First-principles data

* Y2GaP in Cmcm: r2SCAN mass density 4.90 g/cm^3, energy above the convex hull of competing phases 12 meV per atom, atomisation energy per atom 4.92 eV/atom, density of states at the Fermi energy 0.41 per eV per atom
* BaCuSn3 in I4mm: r2SCAN+rVV10 mass density 7.00 g/cm^3, atomisation energy per atom 3.81 eV/atom, density of states at the Fermi energy 0.244 per eV per atom
* Cs2BaP2O6 in R-3m: r2SCAN mass density 4.41 g/cm^3, energy above the convex hull of competing phases 10 meV per atom, atomisation energy per atom 5.07 eV/atom
* Pb2SeBr2 in P-3m1: r2SCAN+rVV10 mass density 6.66 g/cm^3, energy above the convex hull of competing phases 33 meV per atom, atomisation energy per atom 3.24 eV/atom